Calculated properties

With optB88-vdW//r2SCAN+rVV10, we obtain for the reaction [C2H5O]* + HfI4 → I* + [C2H5O]HfI3 at a full inhibitor layer of ethanol (bound by EtOH → C2H5O* + ½ H2; 5.7 per nm²), less one molecule per cell, on pristine Ru(0001) (surface cell area 1.57 nm²) (remark: not checked against measurements; the separated products may be too high) a reaction energy (from the separated reactants to the separated products) of -1.59 eV.

With optB88-vdW//rev-vdW-DF2, we obtain for CH3CO(a) → CH3C(a) + O(a) on the Mo(110) facet (remark: not checked against measurements) a reaction energy (each species adsorbed separately) of -1.69 eV.